With r2SCAN+rVV10, we obtain for the radium strontium telluride RaSrTe2 [R-3m, #166] a Ra-site V_zz of -4.64 ×10²¹ V/m², a quadrupole asymmetry parameter for radium of 0.00, a Sr-site V_zz of 0.75 ×10²¹ V/m², a quadrupole asymmetry parameter for strontium of 0.00, an absolute value of eQV_zz/h at the strontium nucleus of 5.56 MHz and a highest pure quadrupole resonance frequency of strontium of 0.927 MHz.

Calculations on the barium silver hafnium sulfide BaAg2HfS4 [I222, #23] with r2SCAN+rVV10 yield a Hf-site V_zz of 11.6 ×10²¹ V/m², a quadrupole asymmetry parameter for hafnium of 0.29, an absolute value of eQV_zz/h at the hafnium nucleus of 948 MHz, a highest pure quadrupole resonance frequency of hafnium of 201 MHz, a S-site V_zz of 5.43 ×10²¹ V/m² and a quadrupole asymmetry parameter for sulfur of 0.14.